(dimethylamino)trimethylsilane adsorbed on OCH3-functionalized α-cristobalite SiO2(101) (4.9 groups nm⁻²) (supercell area of 1.63 nm²) was studied in r²SCAN+rVV10 (remark: not checked against measurements; a lower, reacted state exists), where its molecular adsorption energy, E(surface + molecule) − E(surface) − E(molecule) equals -0.48 eV.
Within HSE06-D3(BJ)//r²SCAN+rVV10, bis(ethylcyclopentadienyl)ruthenium adsorbed on a full inhibitor layer of benzoic acid (bound by PhCOOH + NH2* → C7H5O2* + NH3; 4.3 per nm²), less one molecule per cell, on a-Si3N4 slab terminated by NH2 (4.3 nm⁻²) and NH (4.3 nm⁻²) (supercell area of 1.16 nm²) (remark: not checked against measurements; one patch of a glass that a learned potential made; the slab has a lower form) is found to have a molecular adsorption energy, E(surface + molecule) − E(surface) − E(molecule) of -0.84 eV.
Tetrakis(dimethylamido)hafnium adsorbed on a full inhibitor layer of C6H6 (bound by C6H6 → C6H5* + ½ H2; 2.7 per nm²) on clean W(110) (supercell area of 1.48 nm²) was studied in r²SCAN+rVV10 (remark: not checked against measurements), where its molecular adsorption energy, E(surface + molecule) − E(surface) − E(molecule) equals -0.96 eV.
Tricarbonyl(trimethylenemethane)ruthenium adsorbed on a full inhibitor layer of butylphosphonic acid (bound by BuPO3H2 → PC4H10O3* + ½ H2; 5.7 per nm²), less one molecule per cell, on clean Ru(0001) (supercell area of 1.57 nm²) was studied in rev-vdW-DF2//r²SCAN+rVV10 (remark: not checked against measurements; the reference layer relaxed to a lower form), where its molecular adsorption energy, E(surface + molecule) − E(surface) − E(molecule) equals -0.36 eV.
HfI4 adsorbed on a full inhibitor layer of acetylacetone (enol) (bound by Hacac → C5H7O2* + ½ H2; 2.7 per nm²) on clean Cu(111) (supercell area of 1.48 nm²) was studied in r²SCAN+rVV10 (remark: not checked against measurements; it binds more strongly between the inhibitors), where its molecular adsorption energy, E(surface + molecule) − E(surface) − E(molecule) equals -0.51 eV.
Acetone adsorbed on TiN(100) (clean surface) (supercell area of 1.16 nm²) was studied in rev-vdW-DF2//r²SCAN+rVV10 (remark: not checked against measurements), where its molecular adsorption energy, E(surface + molecule) − E(surface) − E(molecule) equals -0.96 eV.
Within ωB97M-V//r²SCAN+rVV10, bis(cyclopentadienyl)dihydridomolybdenum adsorbed on amorphous Al2O3 with 7.2 OH per nm² (1.11 nm² cell) (remark: not checked against measurements; one patch of a glass that a learned potential made; the slab has a lower form) is found to have a molecular adsorption energy, E(surface + molecule) − E(surface) − E(molecule) of -1.23 eV.